PBEsol run on BaMgAu2Al2 intermetallic [P-3m1], (11-20) surface plane, 4.5 Å film finished: work function = 3.68 eV